compound; case; functional; remark; result
bare W(110); "surface W atom (bonded to 10 W, and to Cl and Mo of the adsorbate; level with the adsorbate-free surface's top heavy atom; one of 2 alike) beside intact adsorbed MoCl5, coverage 0.88 per nm²"; PBEsol ΔSCF on r2SCAN+rVV10 geometries; "its lab check passed, but had no case like this; may be in another magnetic state; at best metastable, as a reacted form is lower"; "core-level W 4f7/2 binding energy (from the Fermi level, calibrated to one measured line) 31.13 eV; core-level W 4f7/2 binding-energy shift (relative to the substrate's own line) -0.26 eV"
C_B–H_ad complex in free-standing monolayer h-BN; -; rev-vdW-DF2; -; most stable charge with Fermi level in mid gap 0.00 e
aqueous oxidation of the Si-Si bond of Si(BH3⁻)(SiH3)(OH)-SiH3 (a cluster model of silicon with boron) by peracetic acid; oxidation by a one-step mechanism, 1 mol dm⁻³ etchant, 3 explicit water molecules added; ωB97M-V/SMD//B3LYP-D4; this method missed its lab check; "electronic energy of the reactant complex relative to the separated reactants -45.8 kJ/mol; electronic energy of the transition state relative to the separated reactants (2 Si-O bonds form, Si-Si breaks, O-O breaks and 5 H transfers) 47.5 kJ/mol; electronic energy of the product complex relative to the separated reactants -577.3 kJ/mol"
SiHCl3* → SiHCl2* + Cl* on the Si-terminated Mo3Si(110) surface; -; harmonic transition-state theory on r2SCAN+rVV10//rev-vdW-DF2; "the same calculation in rev-vdW-DF2 missed its lab check on barriers; DFT didn't follow the whole path"; "log10 of the forward rate constant in s⁻¹ (200 °C) 12.0; log10 of the forward rate constant in s⁻¹ (300 °C) 12.0; log10 of the forward rate constant in s⁻¹ (400 °C) 12.0; log10 of the backward rate constant in s⁻¹ (300 °C, per site at unit coverages) 4.4; log10 of the reaction probability per collision from the gas (300 °C) -0.2"